Computed values

compound, symmetry, system, functional, remark, result, observed
orthorhombic strontium tin oxide (SrSnO3), "Imma, orthorhombic", "Ru_Sn defect, 1 of 6 replaced", r²SCAN, -, calculated energy gap between occupied and unoccupied states 0.000 eV, -
tetragonal zinc tin antimonide (ZnSnSb2), "I-42d, tetragonal", "Ag_Sn defect, 1 of 8 replaced", r²SCAN, -, calculated energy gap between occupied and unoccupied states 0.000 eV, -
trigonal AlCNSi, "P3m1, trigonal", "vanadium-on-Si substitution, 1 of 18 replaced", M06-SX, -, calculated energy gap between occupied and unoccupied states 1.618 eV; cell spin magnetic moment 1 μB; max. atomic spin moment m_s 1.076 μB, -
trigonal Al2GaPSb2, "P3m1, trigonal", "S_P defect (next to 3 Al and 1 Ga), 1 of 6 replaced", r2SCAN+D3(BJ), -, calculated energy gap between occupied and unoccupied states 0.000 eV, -
orthorhombic BiInTe, "Pnma, orthorhombic", "Sb_Te defect, x_Sb = 12.5%", HSE06, -, calculated energy gap between occupied and unoccupied states 0.000 eV, -
monoclinic PSeY, "Cm, monoclinic", -, r²SCAN, -, calculated energy gap between occupied and unoccupied states 0.000 eV, -
monoclinic ordered Ge0.75Si0.25, "C2/m, monoclinic", -, GFN1-xTB (tight binding), -, calculated energy gap between occupied and unoccupied states 0.129 eV, -
triclinic As3Ga2In4Sb3, "P1, triclinic", "Cd_Ga defect (next to 1 As and 3 Sb), 1 of 6 replaced", SOGGA11, -, calculated energy gap between occupied and unoccupied states 0.000 eV, -
monoclinic ordered SnPtS2.5Se1.5, "Pm, monoclinic", "V_S× defect (site 5 of 5), 24-atom supercell", B3PW91, -, calculated energy gap between occupied and unoccupied states 0.966 eV, -
monoclinic In2NP, "Cm, monoclinic", "O_i× defect, 36-atom supercell", HSE06, -, calculated energy gap between occupied and unoccupied states 0.108 eV, -
triclinic As3GaIn6Sb4, "P1, triclinic", "Te_As defect (next to 1 Ga and 3 In), 1 of 6 replaced", LDA, -, calculated energy gap between occupied and unoccupied states 0.000 eV, -
rhombohedral Mg3Se7Zn4, "R3m, rhombohedral", "V_Zn× defect (site 4 of 4), 42-atom supercell", HSE06, -, calculated energy gap between occupied and unoccupied states 0.000 eV, -
AsNi5Te2, -, 2D sheet, r2SCAN+rVV10+SOC, -, calculated energy gap between occupied and unoccupied states 0.000 eV, -
cubic Cu4InLa, "F-43m, cubic", "V_Cu× defect, 24-atom supercell", HSE06, -, calculated energy gap between occupied and unoccupied states 0.000 eV, -
trigonal BaCuIO6, "P312, trigonal", "S_O defect, x_S = 4.17%", DD-r2SCANH, -, calculated energy gap between occupied and unoccupied states 2.035 eV; cell spin magnetic moment 6 μB; max. atomic spin moment m_s 1.112 μB, -
monoclinic Cd2HgSe3, "Cm, monoclinic", -, LDA, -, calculated energy gap between occupied and unoccupied states 0.000 eV, -
rhombohedral ordered In0.25Ga0.75Sb, "R3m, rhombohedral", "V_Sb× defect (site 5 of 8), 48-atom supercell", r²SCAN, -, calculated energy gap between occupied and unoccupied states 0.000 eV, -
rhombohedral diarsenic tritelluride, -, "In_Te defect (3-fold site), 1 of 21 replaced", HSE06+D3(BJ), -, calculated energy gap between occupied and unoccupied states 0.000 eV; calculated largest E_g near the Fermi energy 0.377 eV, "undoped As2Te3 (amorphous): optical gap = 0.82 eV (298 K, Tauc extrapolation, quadratic law, optical absorption)"
KNaRu2O6, C2/c, "Sr substituting for K, 1 in 4", HSE06, not the ground state, calculated energy gap between occupied and unoccupied states 1.154 eV; max. atomic spin moment m_s 0.510 μB, -
GeSb4Se4, P-3m1, -, rev-vdW-DF2, -, calculated energy gap between occupied and unoccupied states 0.000 eV, -
Ga7P2As3Sb2, R3m, -, BEEF-vdW, -, calculated energy gap between occupied and unoccupied states 0.000 eV, -
monoclinic Ge5Si4Sn3, "Cm, monoclinic", "V_Si× defect (next to 3 Ge and 1 Si), 36-atom supercell", HSE06, -, calculated energy gap between occupied and unoccupied states 0.000 eV, -
monoclinic H3Li2N2Na, "Pm, monoclinic", "C_N defect (4-fold site), 1 of 8 replaced", TASK, -, calculated energy gap between occupied and unoccupied states 1.542 eV, -
trigonal As8Ga9N, "P31m, trigonal", -, r2SCAN+D4, -, calculated energy gap between occupied and unoccupied states 0.029 eV, -